[PBEsol] Fr2Na3I5 in #12: mean electron effective mass = 0.28 electron masses
[r2SCAN+D3(BJ)] Mo2S2SeTe in #6, sheet, 3 ML (remark: doubtful: the gap is so narrow that the bands may be inverted): mean electron effective mass = 0.57 electron masses
[GLLB-SC] arsenic triselenide (As2Se3) in #164, sheet, 2 ML: mean electron effective mass = 0.11 electron masses
[rev-vdW-DF2] PbAt2 in #166, sheet, 3 ML: mean electron effective mass = 0.17 electron masses
[r2SCAN+SOC] K2Mg2AsSb in #99: mean electron effective mass = 0.20 electron masses
[r2SCAN+D3(BJ)] Bi2Te3 in R3m: mean electron effective mass = 0.12 electron masses [measured: Bi2Te3 (tetradymite, R-3m): electron mass = 0.58 m_e (density-of-states)]
[r2SCAN+rVV10] BeTlSbCl6 in #143, sheet, 1 monolayer: mean electron effective mass = 5.61 electron masses
[LAK] Ba4SeTe3 in Cmmm (remark: doubtful): mean electron effective mass = 0.41 electron masses
[r2SCAN] MgCuInTe3 in #8: mean electron effective mass = 0.12 electron masses
[PBEsol] VFe4AlSi2 in #166 (remark: doubtful: the gap is so narrow that the bands may be inverted): mean electron effective mass = 1.87 electron masses
[PBEsol] MgHg2Zn2Te5 in #44: mean electron effective mass = 0.04 electron masses
[HSE06] NiAsO4 in I41md (remark: doubtful): mean electron effective mass = 1.35 electron masses
[EV93] BeCd2Te3 in #36: mean electron effective mass = 0.15 electron masses
[r2SCAN] K2TaNbO6 in #44: mean electron effective mass = 0.48 electron masses
[r2SCAN] AgHg2GaSeS3 in #8: mean electron effective mass = 0.07 electron masses
[r2SCAN] AlGeTe3 in #162: mean electron effective mass = 0.30 electron masses